* ordered In$_{0.8}$Al$_{0.2}$N (C2/m, No. 12), (001) biaxial strain, ε = +1%: DFT (PBEsol) cell volume per atom 11.9 Å3/atom